Simulation summary

A Ga atom (bonded to 4 O; 3.48 Å from the defect) at an O vacancy (charge +2; the missing O was bonded to 1 In, 2 Ga and 1 Zn; nearest metals Ga at 2.2 Å, Ga at 2.2 Å, In at 2.3 Å, Zn at 2.7 Å and In at 3.3 Å) in a-InGaZnO₄ was studied in HSE06 on r²SCAN geometries (remark: such values missed their lab check; a learned potential made the glass; the sign means little, as η is near 1), where its quadrupole coupling C_Q of ⁷¹Ga equals 14.7 MHz.